Computed values

Compound, System, Theory, Remark, Result
pre-reactive complex of the abstraction TiCl4 + SiH3 → TiCl3 + SiH3Cl in the gas phase, calculated as a doublet, ωB97M-V//ωB97X-D3(BJ), not checked against measurements, enthalpy at 298 K relative to the separated reactants -2.8 kJ/mol
reaction RhCp(CO)2(g) + 5 (CH3)2NNH2(g) → Rh(s) + 5 CH3NCH2(g) + 5 HCN(g) + 2 CO(g) + 15/2 H2(g), -, rev-vdW-DF2, "this method missed its lab check, putting depositions too far uphill", electronic reaction energy 9.98 eV; reaction free energy with each gas at 1 bar (200 °C) -1.75 eV; reaction free energy with each gas at 1 bar (300 °C) -3.70 eV; reaction free energy with each gas at 1 bar (400 °C) -5.68 eV
SiHCl adsorbed on Si-terminated PtSi(011) (axes b < a < c), -, rev-vdW-DF2, -, net Bader charge on the adsorbate 0.29 e; work function change on adsorption (one adsorbate per 1.58 nm²) 0.15 eV; highest harmonic wavenumber of the adsorbate 2109 cm-1
gaseous Ge2H6, name: digermane, ωB97X-D3(BJ), -, zero-point energy 1.279 eV; lowest harmonic wavenumber 111 cm-1; highest harmonic wavenumber 2186 cm-1
the aqueous cleavage of the Si-H bond of Si(SiH3)(OH)2-H (a cluster model of silicon) by OH⁻, "3 further explicit waters, etchant at 1 mol/L, an alternative to the lowest path found, associative path", ωB97M-V/C-PCM//B3LYP-D4, this method missed its lab check, Gibbs energy barrier at 25 °C (largest rise from the reactants or any minimum reached first) 39.0 kJ/mol
AlCl3 on the TiN(111) surface with a full monolayer of F substituting for the next N layer, "not dissociated, surface concentration 1.08E14 cm-2", r²SCAN+rVV10, "an idealized termination; at best metastable, as a reacted form is lower in r2SCAN+rVV10", net Bader charge on the adsorbate 0.05 e; work function change on adsorption 1.27 eV
flake-C13 adsorbed on Ru(10-15), "flake-C13: three fused rings of six bare carbon atoms, around one that they share", rev-vdW-DF2, this method missed its lab check, formation energy (against CH4(g) and H2(g)) 18.26 eV
O on S's site beside a vacancy of S across the layer in free-standing monolayer 2H-MoS2, -, rev-vdW-DF2, -, most stable charge with Fermi level in mid gap 0.00 e